DFT results

Within B3LYP-D4/C-PCM, the second intermediate in the aqueous cleavage of the Ti-N bond of Ti(OH)3-NHTi(OH)3 (a cluster model of the oxidised surface of a nitride of Ti) by HF2⁻ (3 further explicit waters, etchant at 1 mol/L, a path on which the metal first binds the new group; at this point: with the bond whole and a new group other than water on the metal) is found to have a distance between the central Ti and the leaving N of 2.144 Å.
An In atom (bonded to 5 O; 3.60 Å from the defect) at an O vacancy holding two H (charge +2; as one H on metal and a hydroxyl; the missing O was bonded to 2 Ga and 1 Zn; nearest metals Ga at 1.9 Å, Ga at 1.9 Å, Zn at 2.6 Å, In at 3.6 Å and Ga at 3.8 Å) in InGaZnO4 in a low-density amorphous state at 5.24 g/cm³ was studied in r²SCAN (remark: not checked against measurements; a learned potential made the glass; without the cell's charged background, about 0.2 eV higher per unit of positive charge; with the core hole its sign may differ), where its initial-state chemical shift of the In 1s binding energy from its mean in the defect-free film equals 0.10 eV and its In 1s binding energy shift without final-state effects, relative to the same atom in the absence of the defect equals -0.23 eV.
An O atom (bonded to 2 In and 1 Ga at 1.87 to 2.14 Å) in amorphous In-Ga-Zn oxide (In:Ga:Zn = 2:3:1) (defect-free, quenched sample 2) was studied in LAK on r2SCAN geometries (remark: such values missed their lab check; a learned potential made the glass), where its oxygen-17 quadrupolar coupling C_Q equals -3.97 MHz.
polar o-Hf0.5Zr0.5O2 with 6.25% of the cations replaced by Ce ((001) film, -3% biaxial strain, one Hf15Zr15Ce2O64 SQS) was studied in r²SCAN (remark: not checked against measurements), where its direction-averaged clamped-strain static permittivity equals 22.6, its static relative permittivity ε_r along the film normal at constant strain equals 25.0, its orientationally averaged ε_∞ equals 5.03, its long-axis (a) static dielectric constant, strain-clamped equals 19.6, its low-frequency dielectric constant along [010], clamped cell equals 23.1 and its static relative permittivity ε_r along the polar c-axis at constant strain equals 25.0.